{"compound": "La2Ir6Zn", "space_group": "P-3m1", "method": "PET-OMAD-S (machine-learned potential)", "formation enthalpy [eV atom⁻¹]": -0.21}
{"compound": "LaRuGe", "space_group": "No. 129", "system": "(100) surface, 8.6 Å thick film", "method": "r²SCAN+SOC", "work function Φ [eV]": 3.23}
{"compound": "V2In", "space_group": "I4/mmm", "system": "(100) surface, 6.3 Å film", "method": "HSE12s", "remark": "doubtful: it includes the strain energy of another functional's geometry", "γ_surf [J m⁻²]": 2.08}
{"compound": "Hf2TaGe2", "space_group": "P4/mbm", "method": "BLYP", "N(E) within ~0.4 eV of EF [states/eV per atom]": 0.456}
{"compound": "AuSnInSe3", "space_group": "No. 63", "system": "(010) surface, 13.9 Å thick film", "method": "HSE06 hybrid DFT", "calculated direct gap Eg,dir [eV]": 1.691}
{"compound": "SrSn4", "space_group": "No. 63", "system": "(110) surface, 13.7 Å thick film", "method": "r²SCAN+SOC", "remark": "doubtful: it includes the strain energy of another functional's geometry", "γ_surf [J m⁻²]": 0.47}
{"compound": "In3GaSe3S", "space_group": "No. 160", "system": "S_Se^{0} defect (site 3 of 3), periodic cell with 32 atoms", "method": "rMS-RPBEl", "calculated widest DOS gap near the Fermi level EF [eV]": 0.817, "calculated gap between the highest occupied and lowest unoccupied levels [eV]": 0.817}
{"compound": "Sr6PtBi2", "space_group": "No. 189", "system": "(10-10) surface, 22.9 Å thick film", "method": "r2SCAN meta-GGA", "γ_surf [J m⁻²]": 0.43}
{"compound": "Sr2AuZn3", "space_group": "Fmmm", "system": "Ga substituting for Zn (site 2 of 2), 1 in 18", "method": "r²SCAN+D3(BJ)-ATM", "substitution energy [eV]": -0.47}
{"compound": "ScVO3", "space_group": "No. 62", "method": "HSE06 hybrid DFT", "maximum local spin moment [Bohr magnetons]": 1.615}
{"compound": "Lu2Cu2SrPbSe6", "space_group": "No. 38", "method": "WC", "remark": "doubtful", "directional harmonic mean hole mass ⟨1/mh*⟩⁻¹ [m₀]": 1.393}
{"compound": "NpIr2Si2", "space_group": "No. 129", "system": "(100) surface, 4.1 Å thick film", "method": "PET-OMat-S (machine-learned potential)", "remark": "not the ground state", "γ_surf [J m⁻²]": 1.59}
{"compound": "CoAgAl", "space_group": "I4mm", "method": "DFT (PBEsol)", "K0 [GPa]": 148}
{"compound": "CdZn2S2Se", "space_group": "No. 186", "system": "(10-10) surface, 3.4 Å thick film", "method": "r2SCAN meta-GGA", "calculated direct gap Eg,dir [eV]": 2.664}
{"compound": "BeCdO2", "space_group": "No. 122", "system": "N_O defect, 5% N substitution", "method": "HSE06 hybrid DFT", "calculated widest DOS gap near the Fermi level EF [eV]": 2.015, "calculated gap between the highest occupied and lowest unoccupied levels [eV]": 2.015, "total spin magnetic moment of the cell [Bohr magnetons]": 1, "maximum local spin moment [Bohr magnetons]": 0.554}
{"compound": "MgAl2Se4", "space_group": "I-42m", "method": "r2SCAN meta-GGA", "K0 [GPa]": 42}
{"compound": "MnFe14Zn", "space_group": "No. 65", "method": "r²SCAN+rVV10", "N(E) within ~0.4 eV of EF [states/eV per atom]": 0.750, "spin polarization P close to the Fermi level [%]": -55.05, "maximum local spin moment [Bohr magnetons]": 3.265}
{"compound": "PtTa2Se6", "space_group": "No. 12", "method": "r²SCAN+rVV10", "volume per atom [Å³ per atom]": 22.3}
{"compound": "BaAg2BiAs", "space_group": "No. 129", "system": "Sr_Ba defect, 1 of 8 replaced", "method": "DFT-LDA", "remark": "doubtful: it includes the strain energy of another functional's geometry", "substitution energy [eV]": 0.32}
{"compound": "ScGaN2", "space_group": "C2/m", "system": "neutral Ga vacancy, 32-atom cell, from the pure elements", "method": "HSE06 hybrid DFT", "remark": "doubtful: it includes the strain energy of another functional's geometry", "E_f [eV]": 6.85}
{"compound": "Co3Ni", "space_group": "No. 194", "system": "V_Ni^{0} defect, 24-atom simulation cell, Co-rich chemical potentials", "method": "PET-OMat-S (machine-learned potential)", "E_f [eV]": 1.74}
{"compound": "TiMo3", "space_group": "No. 225", "method": "SCAN+rVV10", "N(E) within ~0.2 eV of EF [states/eV per atom]": 0.783, "⟨vF⟩ [10⁵ m/s]": 5.730}
{"compound": "Ta4AlC3 MAX phase", "system": "Cl_C defect (site 1 of 2), 16.7% Cl substitution", "method": "optPBE-vdW", "N(E) within ~0.4 eV of EF [states/eV per atom]": 0.368}
{"compound": "LuZn2", "space_group": "Imma", "system": "(110) surface, 5.5 Å film", "method": "HSE06 hybrid DFT", "N(E) within ~0.2 eV of EF [states/eV per atom]": 0.585}